WMoAl10 (P312), Sn substituting for Al (site 5 of 5), 1 in 30 by DFT-PBE => a 4.943 Å, unit cell dimension c 8.915 Å, average nearest-neighbor distance at the 12-coordinate dopant site 2.862 Å, ΔV/V (per-atom volumes) 1.420 %
AlBN2 (P3m1), (11-20) surface, 8.6 Å film by PET-OMat-S (machine-learned potential) => surface energy γ 0.90 J/m^2
cubic Laves phase HfZn2, W dopant on a Hf site, 1/8 substitution by DFT (LDA) (remark: doubtful: it includes the strain energy of another functional's geometry) => ΔE_sub 0.77 eV
C7GeSi6Sn2 (Imm2, orthorhombic) by DFT-PBE => DOS near EF (about ±0.4 eV) 0.102 states/eV per atom, mixing energy relative to SnSi3Ge4 and SnSi3C4 in the Amm2 structure 301.2 meV atom⁻¹
Ge2S3Se3Sn (P31m, trigonal) by r²SCAN+rVV10 => volume per atom 22.6 Å3/atom
Si4TaTi (P2/c, monoclinic) by DFT-PBEsol => formation energy -0.62 eV/atom
Ge4MnTa (C2/m, monoclinic), (1 0 0) surface, t_film = 12.2 Å by DFT-PBEsol => net magnetic moment μ 0.25 μB/atom
N3Ti2Zr (I4/mmm, tetragonal), (1 1 0) surface, t_film = 8.7 Å by DFT-PBE => DOS near EF (about ±0.2 eV) 0.481 states/eV per atom